Calculated properties

clean TiN(100), methanethiol adsorbed, simulation cell cross-section 1.16 nm² by r2SCAN+rVV10 -> shortest distance from the molecule's S to the surface's Ti 2.66 Å, net Bader charge of the adsorbed molecule -0.01 e